crystal, space group, theory, result
Y4CuZn, P4/mmm, r²SCAN+D3(BJ)+SOC, electronic DOS in a window of about ±0.2 eV centered on the Fermi energy 1.182 states/eV per atom
Cs2MnI5Br, I4mm, PET-OMat-S (machine-learned potential), elastic stiffness coefficient c44 5.24 GPa; ν_VRH 0.262; aggregate compressional wave velocity VP 1.685 km s⁻¹; polycrystalline shear wave velocity 0.957 km s⁻¹; θD from the mean sound velocity 90.08 K
Bi2VO5, Cmc2_1, PET-OMat-S (machine-learned potential), Hill shear modulus 37.10 GPa; Hill-averaged Young's modulus 87.72 GPa; ν_VRH 0.182; aggregate compressional wave velocity VP 3.598 km s⁻¹; polycrystalline shear wave velocity 2.243 km s⁻¹; θD from the mean sound velocity 295.4 K
HgInPTe, R3m, r2SCAN, wavenumber of the lowest-lying optical phonon at the Brillouin zone centre (negative if imaginary) 27.08 1/cm